amorphous SiO2 with 4.1 OH per nm², bis(1-dimethylamino-2-propoxo)nickel adsorbed on a full inhibitor layer of (dimethylamino)trimethylsilane (bound by SiMe3(NMe2) + H* → SiC3H9* + C2H7N; 2.8 per nm²), 1.45 nm² cell; optB88-vdW//r2SCAN+rVV10 (remark: not checked against measurements; crowded by its periodic images; one patch of a glass that a learned potential made; the slab has a lower form); E_ads of the molecule (negative = bound): -0.89 eV
pristine W(110), reaction Si(OH)(OtBu)3 → Si(OtBu)3* + OH* (Si(OH)(OtBu)3 = tris(tert-butoxy)(hydroxy)silane) at a full inhibitor layer of (dimethylamino)trimethylsilane (bound by SiMe3(NMe2) → SiC5H14N* + ½ H2; 2.0 per nm²), 1.48 nm² of surface per supercell; rev-vdW-DF2//r2SCAN+rVV10 (remark: not checked against measurements; an unconfirmed saddle; its electronic state is in doubt); apparent activation energy relative to the separated reactants: 2.50 eV; activation barrier from the adsorbed state: 3.28 eV; change in transition-state energy on inhibition, inhibited minus uninhibited, most favourable site on each surface: 4.01 eV
bare amorphous Al2O3, reaction Ru(EtCp)2 → Ru(EtCp)* + EtCp* (Ru(EtCp)2 = bis(ethylcyclopentadienyl)ruthenium) at a full inhibitor layer of aniline (bound by aniline → C6H6N* + H*; 2.7 per nm²), less one molecule per cell,, 1.11 nm² cell, gas at 10 Pa; transition-state theory on HSE06-D3(BJ)//r2SCAN+rVV10 (remark: not checked against measurements; an unconfirmed saddle; crowded by its periodic images; one patch of a glass that a learned potential made; the product can fall back, so it assumes a further step that takes 1 s; with estimated vibrations); common logarithm of the net per-site reaction rate in s⁻¹ at 150 °C, competition from other reactions ignored: -44.6; common logarithm of the net per-site reaction rate in s⁻¹ at 250 °C, competition from other reactions ignored: -37.2; common logarithm of the net per-site reaction rate in s⁻¹ at 350 °C, competition from other reactions ignored: -33.4
pristine Ru(0001), reaction TiCl4 → TiCl4* (between the inhibitors) at a full inhibitor layer of bis(dimethylamino)dimethylsilane (bound by SiMe2(NMe2)2 → SiC6H17N2* + ½ H2; 1.9 per nm²), cell footprint 1.57 nm², gas pressure set to 10 Pa; transition-state theory on optB88-vdW//r2SCAN+rVV10 (remark: not checked against measurements; from a constrained structure, not a true saddle; the adsorbed precursor is ionized, so this holds only at about one per cell; the inhibitors move aside, over an unknown barrier; the top may be a constrained point on the way into the layer; with estimated vibrations); activation energy for reaction out of the adsorbed state from the Arrhenius equation at 250 °C: 0.36 eV; log k (base 10, k in s⁻¹) for the surface reaction from the adsorbed state at 250 °C: 8.6
hydroxylated monoclinic ZrO2(-111), with 4.5 bridging OH per nm², HfCl4 adsorbed on a full inhibitor layer of acetylacetone (enol) (bound by Hacac + OH* → C5H7O2* + H2O; 3.0 per nm²), less one molecule per cell,, 1.33 nm² cell; transition-state theory on r2SCAN+rVV10 (remark: not checked against measurements; the reference layer relaxed to a lower form; with estimated vibrations); log10 of the pre-exponential factor for molecular desorption in s⁻¹ at 250 °C: 19.1; log10 of the molecular desorption rate constant in s⁻¹ at 150 °C: -4.9; log10 of the molecular desorption rate constant in s⁻¹ at 250 °C: -0.3; log10 of the molecular desorption rate constant in s⁻¹ at 350 °C: 2.8
a-InGaZnO₄ (6.9 OH/nm²), reaction O-H* + Ru(PhEt)(Et-chd) → O-Ru(PhEt)(Et-chd·H)* (Ru(PhEt)(Et-chd) = (1-ethyl-1,4-cyclohexadiene)(ethylbenzene)ruthenium), cell footprint 1.16 nm², gas pressure set to 10 Pa; transition-state theory on HSE06-D3(BJ)//r2SCAN+rVV10 (remark: r2SCAN+rVV10 missed its lab check on sticking probabilities; a lower path may exist; crowded by its periodic images; one patch of a glass that a learned potential made; the product can fall back, so it assumes a further step that takes 1 s; the slab has a lower form); common logarithm of the net per-site reaction rate in s⁻¹ at 150 °C, competition from other reactions ignored: -7.6; common logarithm of the net per-site reaction rate in s⁻¹ at 250 °C, competition from other reactions ignored: -8.9; common logarithm of the net per-site reaction rate in s⁻¹ at 350 °C, competition from other reactions ignored: -10.1; common logarithm of the net per-site reaction rate in s⁻¹ at 450 °C, competition from other reactions ignored: -10.9
clean TiN (100) facet, tris(methylcyclopentadienyl)yttrium adsorbed on a full inhibitor layer of butanethiol (bound by BuSH → C4H9S* + ½ H2; 5.6 per nm²), 1.78 nm² of surface per supercell; rev-vdW-DF2//r2SCAN+rVV10 (remark: not checked against measurements; its electronic state is in doubt; the reference layer relaxed to a lower form); E_ads of the molecule (negative = bound): -0.48 eV
Si(100)-(2×1), with one H on each dimer atom, carrying the product of Ru(PhEt)(Et-chd) → Ru(PhEt)* + Et-chd, reaction RuH(PhEt)* + H2 → RuH2(PhEt·H)*, 1.18 nm² cell, gas at 10 Pa; transition-state theory on rev-vdW-DF2//r2SCAN+rVV10 (remark: not checked against measurements; a lower path may exist; the path runs on past a lower product; the precursor's own reaction is doubtful; the product can fall back, so it assumes a further step that takes 1 s; with estimated vibrations); common logarithm of the net per-site reaction rate in s⁻¹ at 150 °C, competition from other reactions ignored: -22.4; common logarithm of the net per-site reaction rate in s⁻¹ at 250 °C, competition from other reactions ignored: -20.0; common logarithm of the net per-site reaction rate in s⁻¹ at 350 °C, competition from other reactions ignored: -18.3; common logarithm of the net per-site reaction rate in s⁻¹ at 450 °C, competition from other reactions ignored: -17.1
bare Cu(111), reaction Si(NCO)4 → Si(NCO)3* + NCO*, 0.88 nm² cell; optB88-vdW//r2SCAN+rVV10 (remark: r2SCAN+rVV10 missed its lab check on barriers; a higher saddle may lie on the way; an unconfirmed saddle); activation barrier from the adsorbed state: 1.21 eV; apparent activation energy relative to the separated reactants: 0.46 eV
bare NiAl(110), bis(ethylcyclopentadienyl)ruthenium adsorbed on a full inhibitor layer of aniline (bound by aniline → C6H6N* + ½ H2; 4.3 per nm²), 0.92 nm² cell; transition-state theory on r2SCAN+rVV10 (remark: not checked against measurements; with estimated vibrations); Arrhenius activation energy E_a,des for desorption of the intact molecule, T = 250 °C: 0.64 eV; log10 of the pre-exponential factor for molecular desorption in s⁻¹ at 250 °C: 18.2; log10 of the molecular desorption rate constant in s⁻¹ at 150 °C: 10.6; log10 of the molecular desorption rate constant in s⁻¹ at 250 °C: 12.1; log10 of the molecular desorption rate constant in s⁻¹ at 350 °C: 13.0
amorphous HfO2 with 6.7 OH per nm², tetrakis(dimethylamido)hafnium adsorbed on a full inhibitor layer of FC6H4NH2 (bound by FC6H4NH2 + OH* → C6H5NF* + H2O; 3.3 per nm²), less one molecule per cell,, 1.19 nm² cell, gas at 10 Pa; transition-state theory on optB88-vdW//r2SCAN+rVV10 (remark: not checked against measurements; one patch of a glass that a learned potential made; with estimated vibrations); log10(θ) at adsorption-desorption equilibrium for the intact molecule, 250 °C, reactions ignored: -2.4
bare WC(0001), ending in W, MoO2Cl2 adsorbed, 0.88 nm² cell; transition-state theory on r2SCAN+rVV10 (remark: not checked against measurements; a bond of the adsorbed molecule is much longer than in the gas; a lower, reacted state exists; a structure isn't fully relaxed); Arrhenius activation energy E_a,des for desorption of the intact molecule, T = 250 °C: 4.33 eV; log10 of the pre-exponential factor for molecular desorption in s⁻¹ at 250 °C: 18.2; log10 of the molecular desorption rate constant in s⁻¹ at 150 °C: -33.4; log10 of the molecular desorption rate constant in s⁻¹ at 250 °C: -23.5; log10 of the molecular desorption rate constant in s⁻¹ at 350 °C: -16.8; log10 of the molecular desorption rate constant in s⁻¹ at 450 °C: -12.0
H-terminated 4H-SiC(0001) (one H per surface Si atom), reaction Si-H* + MoF6 → Si-F* + MoHF5, cell footprint 0.98 nm², gas pressure set to 10 Pa; transition-state theory on HSE06-D3(BJ)//r2SCAN+rVV10 (remark: r2SCAN+rVV10 missed its lab check on sticking probabilities; an electron probably moves on adsorption; on the hexagonally stacked one of this polytype's two terraces); common logarithm of the net per-site reaction rate in s⁻¹ at 150 °C, competition from other reactions ignored: -13.0; common logarithm of the net per-site reaction rate in s⁻¹ at 250 °C, competition from other reactions ignored: -10.5; common logarithm of the net per-site reaction rate in s⁻¹ at 350 °C, competition from other reactions ignored: -8.8; common logarithm of the net per-site reaction rate in s⁻¹ at 450 °C, competition from other reactions ignored: -7.6
pristine Ta(110), MoCl5 adsorbed on a full inhibitor layer of aniline (bound by aniline → C6H6N* + ½ H2; 2.4 per nm²), 1.23 nm² of surface per supercell; r2SCAN+rVV10 (remark: not checked against measurements; the adsorbed precursor is ionized, so this holds only at about one per cell); E_ads of the molecule (negative = bound): -2.49 eV
model native oxide of copper, Cu₂O(100) with 5.6 bridging OH per nm², holding the surface product of O-H* + MoOF₄ → O-MoOF₃* + HF, reaction MoOF3* + H2 → MoHF3(OH)*, 1.43 nm² of surface per supercell; r2SCAN+rVV10 (remark: the precursor's own reaction is doubtful); bond distance of the new H-O bond in the final state: 0.96 Å; bond distance of the new Mo-H bond in the final state: 1.72 Å
pristine Pt(111), reaction [C4H7O]* + Hf(NMe2)4 → NMe2* + [C4H7O]Hf(NMe2)3* (Hf(NMe2)4 = tetrakis(dimethylamido)hafnium) at a full inhibitor layer of butanal (bound by butanal → C4H7O* + ½ H2; 5.4 per nm²), 1.67 nm² of surface per supercell; r2SCAN+rVV10 (remark: not checked against measurements; a structure isn't fully relaxed; from a constrained structure, not a true saddle; the reference layer relaxed to a lower form); apparent activation energy relative to the separated reactants: 2.34 eV; activation barrier from the adsorbed state: 2.97 eV
adsorbate-free Ge(100) with p(2×2) dimer buckling, reaction Si3H8 → SiH(SiH3)2* + H*, 1.28 nm² of surface per supercell; optB88-vdW//r2SCAN+rVV10 (remark: not checked against measurements); reaction energy to the adsorbed products, relative to the separated reactants: -1.74 eV
pristine Mo(110), reaction Mo(CO)6 → Mo(CO)5* + CO* at a full inhibitor layer of butanethiol (bound by BuSH → C4H9S* + ½ H2; 5.9 per nm²), less one molecule per cell,, cell footprint 1.54 nm², gas pressure set to 10 Pa; transition-state theory on r2SCAN+rVV10 (remark: not checked against measurements; from a constrained structure, not a true saddle; the inhibitors move aside, over an unknown barrier; the top may be a constrained point on the way into the layer; the top of the way in, as none of the reaction's own was located; with estimated vibrations); common logarithm of the net per-site reaction rate in s⁻¹ at 150 °C, competition from other reactions ignored: -16.4; common logarithm of the net per-site reaction rate in s⁻¹ at 250 °C, competition from other reactions ignored: -13.4; common logarithm of the net per-site reaction rate in s⁻¹ at 350 °C, competition from other reactions ignored: -11.3
a-Ta₂O₅ (4.7 OH/nm²), reaction O-H* + MoCl5 → O-MoCl4* + HCl at a full inhibitor layer of trimethoxy(propyl)silane (bound by Si(nPr)(OMe)3 + H* → SiC5H13O2* + CH4O; 1.6 per nm²), cell footprint 1.27 nm², gas pressure set to 10 Pa; transition-state theory on r2SCAN+rVV10 (remark: not checked against measurements; one patch of a glass that a learned potential made; the slab has a lower form; with estimated vibrations); activation energy for reaction out of the adsorbed state from the Arrhenius equation at 400 °C: 1.26 eV; log10(ν / s⁻¹) of the reaction out of the adsorbed state at 400 °C: 13.2; log k (base 10, k in s⁻¹) for the surface reaction from the adsorbed state at 400 °C: 3.8; log10 of the probability of reaction per gas-surface collision at 400 °C: -5.2
disordered RuO₂/Ru(0001) with 3.8 OH nm⁻², a stand-in for ruthenium's native oxide, reaction C3H9OSi* + H2 → C3H10OSi + H* at a full inhibitor layer of (dimethylamino)trimethylsilane (bound by SiMe3(NMe2) + H* → SiC3H9* + C2H7N; 2.5 per nm²), 1.57 nm² of surface per supercell; optB88-vdW//r2SCAN+rVV10 (remark: r2SCAN+rVV10 missed its lab check on layers' densities and losses; an unconfirmed saddle; its electronic state is in doubt; one patch of a glass that a learned potential made; the saddle covers only part of the step; the top comes before the co-reactant splits); apparent activation energy relative to the separated reactants: 0.24 eV; maximum barrier from a local minimum on the reaction path: 0.12 eV
pristine Co(0001), reaction [C4H9S]* + CoCp2 → C5H5* + [C4H9S]Co(C5H5) (CoCp2 = bis(cyclopentadienyl)cobalt) at a full inhibitor layer of butanethiol (bound by BuSH → C4H9S* + ½ H2; 6.1 per nm²), 1.47 nm² of surface per supercell; rev-vdW-DF2//r2SCAN+rVV10 (remark: not checked against measurements; a structure isn't fully relaxed; an inhibitor lifts off the surface, over an unknown barrier; from a constrained structure, not a true saddle); apparent activation energy relative to the separated reactants: 4.43 eV
amorphous MoO₃ with an OH density of 4.1 nm⁻², as a model of native Mo oxide, reaction [C2H3O2]* + MoO2Cl2 → Cl* + [C2H3O2]MoO2Cl* at a full inhibitor layer of acetic acid (bound by AcOH + OH* → C2H3O2* + H2O; 4.1 per nm²), less one molecule per cell,, cell footprint 1.46 nm², gas pressure set to 10 Pa; transition-state theory on optB88-vdW//r2SCAN+rVV10 (remark: not checked against measurements; a structure isn't fully relaxed; from a constrained structure, not a true saddle; one patch of a glass that a learned potential made; the product can fall back, so it assumes a further step that takes 1 s; the reference layer relaxed to a lower form; with estimated vibrations); common logarithm of the net per-site reaction rate in s⁻¹ at 250 °C, competition from other reactions ignored: -6.4; common logarithm of the net per-site reaction rate in s⁻¹ at 400 °C, competition from other reactions ignored: -8.2; common logarithm of the net per-site reaction rate in s⁻¹ at 550 °C, competition from other reactions ignored: -9.3
bare NiSi(010), in the setting Pnma, whose b is the shortest axis, reaction Hf(NMe2)4 → C8H23HfN4* + H* (by C-H scission; Hf(NMe2)4 = tetrakis(dimethylamido)hafnium) at a full inhibitor layer of butanethiol (bound by BuSH → C4H9S* + H*; 4.4 per nm²), 1.13 nm² cell; r2SCAN+rVV10 (remark: the slab has a lower form); transition-state C–H distance (reacting atoms): 1.96 Å; transition-state H–Si distance (reacting atoms): 2.34 Å; transition-state C–Si distance (reacting atoms): 3.42 Å
amorphous Si₃N₄ surface with 4.3 NH₂ nm⁻² and 4.3 NH nm⁻², reaction N-H* + Ru(EtCp)(dmpd) → N-Ru(dmpd)* + EtCpH (Ru(EtCp)(dmpd) = (2,4-dimethylpentadienyl)(ethylcyclopentadienyl)ruthenium) at a full inhibitor layer of butanal (bound by butanal → C4H8O*; 0.9 per nm²), cell footprint 1.16 nm², gas pressure set to 10 Pa; transition-state theory on HSE06-D3(BJ)//r2SCAN+rVV10 (remark: not checked against measurements; crowded by its periodic images; its edge-sharing tetrahedra may be unusually reactive; one patch of a glass that a learned potential made; the slab has a lower form; with estimated vibrations); common logarithm of the net per-site reaction rate in s⁻¹ at 150 °C, competition from other reactions ignored: -18.4; common logarithm of the net per-site reaction rate in s⁻¹ at 250 °C, competition from other reactions ignored: -14.2; common logarithm of the net per-site reaction rate in s⁻¹ at 350 °C, competition from other reactions ignored: -11.8